Computed values

compound & case & functional & remark & H binding energy relative to interstitial H 4.5 Å into a-Al$_2$O$_3$, positive if bound, E$_F$ at the VBM of a-InGaZn$_4$O$_7$ [eV] & E$_b$ (positive if bound) vs. interstitial H 4.5 Å into amorphous Al$_2$O$_3$, E$_F$ at the conduction band minimum of amorphous InGaZn$_4$O$_7$ [eV] \\
\hline
oxygen-vacancy–hydrogen complex near the interface of an amorphous Al$_2$O$_3$ film on amorphous InGaZn$_4$O$_7$ & 0.4 Å from interface 2 on the amorphous Al$_2$O$_3$ side & r2SCAN meta-GGA & one site in one model; a nearby site is lower; a lower state of another sort isn't counted; includes a wider rearrangement of the stack; an unsure charge correction; a lower structure may be missing; the passivant doesn't stay bonded at the defect; not checked against measurements & 0.14 & 0.14 \\